DFT results

Calculations on Mn$_{2}$NiSi$_{3}$ [P2$_{1}$2$_{1}$2$_{1}$, No. 19] with DFT-r2SCAN yield a mass per unit volume of 6.11 g/cm³, a cohesive energy of 4.54 eV per atom and a DOS(E$_{F}$) of 0.357 per eV per atom.

With the learned potential PET-OMATPES, at its own relaxed structure and not DFT's, we obtain for Fe$_{3}$As$_{2}$ [C2/m, No. 12] a volume after relaxation with a machine learning potential of 14.35 Å^3/atom, an E$_{f}$ (MLIP energies, MLIP-relaxed geometries) of -0.019 eV per atom and a MLIP energy above competing phases (MLIP-relaxed structures) of 72 meV per atom.

With DFT-r2SCAN, we obtain for the CaSn$_{2}$O$_{4}$(011) surface [Imma, No. 74] a VBM depth below vacuum of 3.67 eV.

With DFT-r2SCAN, we obtain for Cu$_{2}$IrO$_{4}$ [P2$_{1}$, No. 4] an E$_{f}$ of -0.78 eV per atom.

With r²SCAN+U, we obtain for Ni$_{2}$HfO$_{5}$ [Pnnm, No. 58] a calculated smallest direct gap of 1.20 eV.

Calculations on Rb5K4Pt2C4I5 [C2/m] with DFT-HSE06 yield a calculated band gap E$_{g}$ of 1.72 eV.

With DFT-r2SCAN, we obtain for Sc3In3N2O2F20 [P1] a calculated band gap E$_{g}$ of 3.92 eV.

Calculations on CsCl-type VMn (j: 1.0, double counting: fixed, bands: r2scan, kelvin: 600) with r²SCAN+DMFT at 600 K with J = 1 eV and a fixed double counting yield a smaller of the magnetic-ion shares of the valence and conduction band edge states in DMFT, taken as 0 when no gap exists or a wide band sets it of 0.00 %.

Calculations on V$_{5}$Mn$_{4}$C$_{3}$ [I4/mmm, No. 139] with DFT-r2SCAN yield a mass per unit volume of 6.31 g/cm³, a decomposition energy (negative if stable) of 62 meV per atom, a cohesive energy of 5.28 eV per atom and a DOS(E$_{F}$) of 0.54 per eV per atom.

With r²SCAN+U+rVV10, we obtain for VMoF$_{8}$ [P2$_{1}$/c, No. 14] (remark: the magnetic order is undecided) a site magnetic moment (max.) of 1.38 μB, a volume magnetization μ$_{0M}$ of 0.00 T and an energetic preference for ferromagnetism over the lowest-lying alternative ordering of 0.0 meV per magnetic atom.

Calculations on CuSi$_{2}$P$_{3}$ [Imm2, No. 44] (spin-unpolarized) with DFT-r2SCAN yield a shear modulus G of 63.9 GPa and a Young modulus of 160 GPa.

Calculations on TaNb$_{4}$Ni$_{4}$P$_{4}$ [I4/m, No. 87] with DFT-r2SCAN yield a mass per unit volume of 8.76 g/cm³, a decomposition energy (negative if stable) of -9 meV per atom, a cohesive energy of 5.98 eV per atom and a DOS(E$_{F}$) of 0.40 per eV per atom.